Calculated properties

rhombohedral LaPdCu4 (space group No. 160), In substituting for Pd (InPd), 1/4 substitution
functional: DFT (PBE)
remark: doubtful: it includes the strain energy of another functional's geometry
substitution energy: 1.2 eV

rhombohedral Ga2PSb (space group No. 160), (11-20) slab, 6.2 Å thin film
functional: PBE+D4
theoretical band gap: 0.2 eV

monoclinic HfTiS4 (space group No. 15), nanosheet, number of layers: 2
functional: DFT-LDA
electron affinity: 5.9 eV

AlSb (space group F-43m), (110) surface, 8.7 Å film
functional: RPBE+D3
theoretical smallest direct gap: 1.339 eV
lab value: bulk AlSb (F-43m): smallest direct gap = 2.27 eV (300 K)

hexagonal tantalum nitride (space group No. 194), (10-10) slab, 10.2 Å thin film
functional: DFT (PBE)
remark: doubtful: it includes the strain energy of another functional's geometry
surface energy: 2.1 J/m2

trigonal lithium hexafluorohafnate (space group No. 162), (10-10) slab, 17.2 Å thin film
functional: DFT (PBEsol)
electron affinity: 1.2 eV

thallium, film, in (0001) orientation,, approximately 14 Å thick
functional: SCAN
work function: 3.6 eV

zinc-blende GaAs (space group F-43m)
functional: r2SCAN+D4
theoretical band gap: 1.0 eV
lab value: band gap = 1.42 eV (cubic, direct)

In2GaP3 (space group I-4m2), (100) surface, 4.1 Å film
functional: HSE06@PBE
theoretical smallest direct gap: 2.240 eV

tetragonal BaSrZr2O6 (space group No. 107)
functional: DFT (PBE)
highest zone-centre vibration of the computed cell: 792.5 cm⁻¹

monoclinic InTaS2Se2 (space group No. 6), nanosheet, 1 layer thick
functional: r2SCAN meta-GGA
remark: doubtful
electron affinity: 5.4 eV

monoclinic Ta3Nb2 (space group No. 12), Hf substituting for Ta (HfTa) (site 2 of 2), 1/15 substitution
functional: DFT-LDA
density of states within about 0.4 eV of the Fermi level: 1.277 states/eV per atom